Measurements on Ti2O3 (α-Al2O3 type, R-3c) find a shear modulus of 94.51 GPa (296 K, Hill average of single-crystal constants, ultrasonic pulse).
Q: What does r²SCAN give for titanium(III) oxide [Pbcn]?
A: The shear modulus G is 78 GPa and the tensile modulus is 209 GPa.